First-principles data

* V5Ge3 (I4/mcm): GGA-PBEsol blueshift of the highest-frequency Raman-active mode under 1% linear compression 18.9 cm^-1